Compound	Space group	Case	Functional	Remark	Result
PtGaSi	No. 129	-	r2SCAN+rVV10	doubtful: it includes the strain energy of another functional's geometry	ΔHf -0.57 eV per atom
Sc3Ir2Cu	No. 123	(1 1 0) surface, 8.9 Å thick	r2SCAN+D3(BJ)+SOC	-	work function φ 3.91 eV